Computed values

Pb₂AuI₇ [P-1], Iᵢ× defect, 30-atom supercell, elemental reference states | SOGGA (remark: doubtful: it includes the strain energy of another functional's geometry) | energy of formation 0.2 eV
In₇P₂As₂Sb₃ [I-4m2], V_{As}× defect, 28-atom supercell, elemental reference states | r2SCAN | energy of formation 2.2 eV
La₃N₂S [P-3m1], V_{N}× defect, 24-atom supercell, elemental reference states | SevenNet-0 (machine-learned potential) | energy of formation 3.2 eV
RuGa2Al6 [P31m], neutral N interstitial, 27-atom cell, from the pure elements | PET-OMAD-S (machine-learned potential) | energy of formation -0.8 eV